Simulation summary

We ran DFT (r2SCAN) on Ag segregated to the coincidence interface between Mo(110) and Si-terminated 3C-SiC(111) (most stable solute position, Γ = 1/0.84 atoms/nm², 6:5 interface supercell, twisted by 19.5°, SiC lattice strained 2.3% and 0.2%) (remark: an idealized interface, with no sites tried inside the SiC) and found that its shortest Ag-Mo distance from the solute is 2.55 Å, its shortest Ag-Si distance from the solute is 2.60 Å, its shortest Ag-C distance from the solute is 2.63 Å, its Bader charge of the Ag solute is -0.30 e, its Hirshfeld magnetic moment of the Ag solute is 0.00 μB and its Voronoi volume of the Ag solute is 17.7 Å³.